{"formula": "CaLaAuCu", "sg": "P3m1", "xc": "DFT (PBEsol)", "resistivity times mean free path, ρλ (mean over directions) [10⁻¹⁶ Ω m²]": 16.08, "resistivity times mean free path, ρλ (in the basal plane) [10⁻¹⁶ Ω m²]": 14.95, "resistivity times mean free path, ρλ (along c) [10⁻¹⁶ Ω m²]": 18.94, "Poisson's ratio (Hill average)": 0.332, "longitudinal speed of sound in a polycrystal [km/s]": 3.502, "transverse speed of sound in a polycrystal [km/s]": 1.758}
{"formula": "Sc3NiIn2", "sg": "P4/mmm", "xc": "DFT (r2SCAN)", "resistivity times mean free path, ρλ (mean over directions) [10⁻¹⁶ Ω m²]": 14.87, "resistivity times mean free path, ρλ (in the basal plane) [10⁻¹⁶ Ω m²]": 13.85, "resistivity times mean free path, ρλ (along c) [10⁻¹⁶ Ω m²]": 17.45}
{"formula": "ZrHfRu2", "sg": "P4/mmm", "xc": "DFT (PBEsol)", "resistivity times mean free path, ρλ (mean over directions) [10⁻¹⁶ Ω m²]": 18.46, "resistivity times mean free path, ρλ (in the basal plane) [10⁻¹⁶ Ω m²]": 18.61, "resistivity times mean free path, ρλ (along c) [10⁻¹⁶ Ω m²]": 18.15, "Poisson's ratio (Hill average)": 0.299, "longitudinal speed of sound in a polycrystal [km/s]": 5.331, "transverse speed of sound in a polycrystal [km/s]": 2.854}
{"formula": "HfIr2Ga", "sg": "I4/mmm", "xc": "DFT (PBEsol)", "resistivity times mean free path, ρλ (mean over directions) [10⁻¹⁶ Ω m²]": 14.43, "resistivity times mean free path, ρλ (in the basal plane) [10⁻¹⁶ Ω m²]": 60.86, "resistivity times mean free path, ρλ (along c) [10⁻¹⁶ Ω m²]": 5.712, "Poisson's ratio (Hill average)": 0.326, "longitudinal speed of sound in a polycrystal [km/s]": 4.618, "transverse speed of sound in a polycrystal [km/s]": 2.347}
{"formula": "IrNiCu2", "sg": "P4mm", "xc": "DFT (PBEsol)", "resistivity times mean free path, ρλ (mean over directions) [10⁻¹⁶ Ω m²]": 7.534, "resistivity times mean free path, ρλ (in the basal plane) [10⁻¹⁶ Ω m²]": 6.109, "resistivity times mean free path, ρλ (along c) [10⁻¹⁶ Ω m²]": 14.13, "Poisson's ratio (Hill average)": 0.323, "longitudinal speed of sound in a polycrystal [km/s]": 5.085, "transverse speed of sound in a polycrystal [km/s]": 2.602}
{"formula": "LaHfP2", "sg": "R-3m", "xc": "DFT (PBEsol)", "resistivity times mean free path, ρλ (mean over directions) [10⁻¹⁶ Ω m²]": 15.74, "resistivity times mean free path, ρλ (in the basal plane) [10⁻¹⁶ Ω m²]": 15.31, "resistivity times mean free path, ρλ (along c) [10⁻¹⁶ Ω m²]": 16.67, "Poisson's ratio (Hill average)": 0.255, "longitudinal speed of sound in a polycrystal [km/s]": 5.178, "transverse speed of sound in a polycrystal [km/s]": 2.970}
{"formula": "NbRhNi2", "sg": "P4/mmm", "xc": "DFT (PBEsol)", "resistivity times mean free path, ρλ (mean over directions) [10⁻¹⁶ Ω m²]": 33.30, "resistivity times mean free path, ρλ (in the basal plane) [10⁻¹⁶ Ω m²]": 31.70, "resistivity times mean free path, ρλ (along c) [10⁻¹⁶ Ω m²]": 37.05, "Poisson's ratio (Hill average)": 0.290, "longitudinal speed of sound in a polycrystal [km/s]": 6.337, "transverse speed of sound in a polycrystal [km/s]": 3.447}
{"formula": "MoRu2Co", "sg": "P4/mmm", "xc": "DFT (PBEsol)", "resistivity times mean free path, ρλ (mean over directions) [10⁻¹⁶ Ω m²]": 6.739, "resistivity times mean free path, ρλ (in the basal plane) [10⁻¹⁶ Ω m²]": 6.431, "resistivity times mean free path, ρλ (along c) [10⁻¹⁶ Ω m²]": 7.452, "Poisson's ratio (Hill average)": 0.272, "longitudinal speed of sound in a polycrystal [km/s]": 6.856, "transverse speed of sound in a polycrystal [km/s]": 3.835}
{"formula": "MgRhZnGa", "sg": "F-43m", "xc": "DFT (PBEsol)", "resistivity times mean free path, ρλ (mean over directions) [10⁻¹⁶ Ω m²]": 8.767}
{"formula": "VReP2", "sg": "P-3m1", "xc": "DFT (PBEsol)", "resistivity times mean free path, ρλ (mean over directions) [10⁻¹⁶ Ω m²]": 10.74, "resistivity times mean free path, ρλ (in the basal plane) [10⁻¹⁶ Ω m²]": 11.21, "resistivity times mean free path, ρλ (along c) [10⁻¹⁶ Ω m²]": 9.908, "Poisson's ratio (Hill average)": 0.240, "longitudinal speed of sound in a polycrystal [km/s]": 6.717, "transverse speed of sound in a polycrystal [km/s]": 3.929}
{"formula": "PtAuAgZn", "sg": "P4mm", "xc": "DFT (PBEsol)", "resistivity times mean free path, ρλ (mean over directions) [10⁻¹⁶ Ω m²]": 10.29, "resistivity times mean free path, ρλ (in the basal plane) [10⁻¹⁶ Ω m²]": 10.06, "resistivity times mean free path, ρλ (along c) [10⁻¹⁶ Ω m²]": 10.79, "Poisson's ratio (Hill average)": 0.372, "longitudinal speed of sound in a polycrystal [km/s]": 3.861, "transverse speed of sound in a polycrystal [km/s]": 1.744}
{"formula": "TaNi2Cu", "sg": "I4/mmm", "case": "in the HfNi2Cu lattice", "xc": "DFT (r2SCAN)", "resistivity times mean free path, ρλ (mean over directions) [10⁻¹⁶ Ω m²]": 24.25, "resistivity times mean free path, ρλ (in the basal plane) [10⁻¹⁶ Ω m²]": 25.03, "resistivity times mean free path, ρλ (along c) [10⁻¹⁶ Ω m²]": 22.83}
{"formula": "NbRuSi", "sg": "I4mm", "xc": "DFT (PBEsol)", "resistivity times mean free path, ρλ (mean over directions) [10⁻¹⁶ Ω m²]": 11.00, "resistivity times mean free path, ρλ (in the basal plane) [10⁻¹⁶ Ω m²]": 10.09, "resistivity times mean free path, ρλ (along c) [10⁻¹⁶ Ω m²]": 13.43, "Poisson's ratio (Hill average)": 0.303, "longitudinal speed of sound in a polycrystal [km/s]": 6.601, "transverse speed of sound in a polycrystal [km/s]": 3.509}
{"formula": "ZrAuAl2", "sg": "P4/mmm", "xc": "DFT (PBEsol)", "resistivity times mean free path, ρλ (mean over directions) [10⁻¹⁶ Ω m²]": 12.81, "resistivity times mean free path, ρλ (in the basal plane) [10⁻¹⁶ Ω m²]": 13.96, "resistivity times mean free path, ρλ (along c) [10⁻¹⁶ Ω m²]": 11.00, "Poisson's ratio (Hill average)": 0.275, "longitudinal speed of sound in a polycrystal [km/s]": 5.152, "transverse speed of sound in a polycrystal [km/s]": 2.869}
{"formula": "SrAu4Ag", "sg": "F-43m", "xc": "DFT (PBEsol)", "resistivity times mean free path, ρλ (mean over directions) [10⁻¹⁶ Ω m²]": 19.36, "Poisson's ratio (Hill average)": 0.357, "longitudinal speed of sound in a polycrystal [km/s]": 3.369, "transverse speed of sound in a polycrystal [km/s]": 1.587, "elastic Debye temperature [K]": 196.0}
{"formula": "VTaNb", "sg": "I4mm", "xc": "DFT (PBEsol)", "resistivity times mean free path, ρλ (mean over directions) [10⁻¹⁶ Ω m²]": 4.792, "resistivity times mean free path, ρλ (in the basal plane) [10⁻¹⁶ Ω m²]": 4.231, "resistivity times mean free path, ρλ (along c) [10⁻¹⁶ Ω m²]": 6.523, "Poisson's ratio (Hill average)": 0.402, "longitudinal speed of sound in a polycrystal [km/s]": 4.701, "transverse speed of sound in a polycrystal [km/s]": 1.901}
{"formula": "Y2InN", "sg": "R-3m", "xc": "DFT (PBEsol)", "resistivity times mean free path, ρλ (mean over directions) [10⁻¹⁶ Ω m²]": 14.96, "resistivity times mean free path, ρλ (in the basal plane) [10⁻¹⁶ Ω m²]": 11.80, "resistivity times mean free path, ρλ (along c) [10⁻¹⁶ Ω m²]": 32.22, "Poisson's ratio (Hill average)": 0.265, "longitudinal speed of sound in a polycrystal [km/s]": 5.025, "transverse speed of sound in a polycrystal [km/s]": 2.843}
{"formula": "Y2AuCu", "sg": "P4/mmm", "xc": "DFT (PBEsol)", "resistivity times mean free path, ρλ (mean over directions) [10⁻¹⁶ Ω m²]": 12.51, "resistivity times mean free path, ρλ (in the basal plane) [10⁻¹⁶ Ω m²]": 13.15, "resistivity times mean free path, ρλ (along c) [10⁻¹⁶ Ω m²]": 11.39, "Poisson's ratio (Hill average)": 0.321, "longitudinal speed of sound in a polycrystal [km/s]": 3.996, "transverse speed of sound in a polycrystal [km/s]": 2.050}
{"formula": "TiAuAl", "sg": "P-6m2", "xc": "DFT (PBEsol)", "resistivity times mean free path, ρλ (mean over directions) [10⁻¹⁶ Ω m²]": 12.74, "resistivity times mean free path, ρλ (in the basal plane) [10⁻¹⁶ Ω m²]": 19.27, "resistivity times mean free path, ρλ (along c) [10⁻¹⁶ Ω m²]": 7.594, "Poisson's ratio (Hill average)": 0.296, "longitudinal speed of sound in a polycrystal [km/s]": 4.990, "transverse speed of sound in a polycrystal [km/s]": 2.684}
{"formula": "TiIrCu2", "sg": "P4/mmm", "xc": "DFT (PBEsol)", "resistivity times mean free path, ρλ (mean over directions) [10⁻¹⁶ Ω m²]": 10.61, "resistivity times mean free path, ρλ (in the basal plane) [10⁻¹⁶ Ω m²]": 8.292, "resistivity times mean free path, ρλ (along c) [10⁻¹⁶ Ω m²]": 24.05, "Poisson's ratio (Hill average)": 0.345, "longitudinal speed of sound in a polycrystal [km/s]": 5.098, "transverse speed of sound in a polycrystal [km/s]": 2.480}
{"formula": "InNi2Ga", "sg": "P4/mmm", "xc": "vdW-DF2", "resistivity times mean free path, ρλ (mean over directions) [10⁻¹⁶ Ω m²]": 9.082, "resistivity times mean free path, ρλ (in the basal plane) [10⁻¹⁶ Ω m²]": 8.250, "resistivity times mean free path, ρλ (along c) [10⁻¹⁶ Ω m²]": 11.38, "Poisson's ratio (Hill average)": 0.380, "longitudinal speed of sound in a polycrystal [km/s]": 3.784, "transverse speed of sound in a polycrystal [km/s]": 1.664}
{"formula": "CaYS2", "sg": "P4/mmm", "xc": "DFT (PBEsol)", "resistivity times mean free path, ρλ (mean over directions) [10⁻¹⁶ Ω m²]": 16.91, "resistivity times mean free path, ρλ (in the basal plane) [10⁻¹⁶ Ω m²]": 16.36, "resistivity times mean free path, ρλ (along c) [10⁻¹⁶ Ω m²]": 18.12, "Poisson's ratio (Hill average)": 0.233, "longitudinal speed of sound in a polycrystal [km/s]": 6.370, "transverse speed of sound in a polycrystal [km/s]": 3.760}
{"formula": "TiRh2Pd", "sg": "P4/mmm", "xc": "DFT (PBEsol)", "resistivity times mean free path, ρλ (mean over directions) [10⁻¹⁶ Ω m²]": 8.290, "resistivity times mean free path, ρλ (in the basal plane) [10⁻¹⁶ Ω m²]": 7.914, "resistivity times mean free path, ρλ (along c) [10⁻¹⁶ Ω m²]": 9.159, "Poisson's ratio (Hill average)": 0.270, "longitudinal speed of sound in a polycrystal [km/s]": 6.246, "transverse speed of sound in a polycrystal [km/s]": 3.504}
{"formula": "Zr2TiNi", "sg": "P4/mmm", "xc": "DFT (PBEsol)", "resistivity times mean free path, ρλ (mean over directions) [10⁻¹⁶ Ω m²]": 10.93, "resistivity times mean free path, ρλ (in the basal plane) [10⁻¹⁶ Ω m²]": 10.40, "resistivity times mean free path, ρλ (along c) [10⁻¹⁶ Ω m²]": 12.16, "Poisson's ratio (Hill average)": 0.346, "longitudinal speed of sound in a polycrystal [km/s]": 5.170, "transverse speed of sound in a polycrystal [km/s]": 2.509}